DFT results

The 119Sn Mössbauer resonance in In7Sn4Bi (C2/m, #12) was studied in r2SCAN meta-GGA, where its mean isomer shift against CaSnO3 or SnO2 equals 2.52 mm/s.
Within r2SCAN meta-GGA, the 119Sn Mössbauer resonance in Ba3Co2Sn7 (Cmmm, #65) is found to have a mean isomer shift against CaSnO3 or SnO2 of 2.26 mm/s.
The 119Sn Mössbauer resonance in Ta12Sn3Bi (Pmmm, #47) was studied in r2SCAN meta-GGA, where its mean isomer shift against CaSnO3 or SnO2 equals 1.24 mm/s.
Within r2SCAN meta-GGA, the 119Sn Mössbauer resonance in Sr2MgNi3Sn4 (P-4m2, #115) is found to have a mean isomer shift against CaSnO3 or SnO2 of 1.84 mm/s.